Computed values

Within rev-vdW-DF2, the reaction Cu(dmap)* + H* → Cu* + Hdmap* on Cu(111) (Hdmap: 1-dimethylamino-2-propanol, dmap: 1-dimethylamino-2-propoxide) (remark: the saddle is only one stage's, and another may be higher; DFT didn't follow the whole path) is found to have a Cu-N distance in the transition state (breaking bond) of 2.08 Å, a O-H distance in the transition state (forming bond) of 1.58 Å, a magnitude of the transition state's imaginary frequency (rigid slab) of 827 cm-1, a net Bader charge on the adsorbate in the transition state of -0.05 e and a zero-point correction to the forward barrier of -0.10 eV.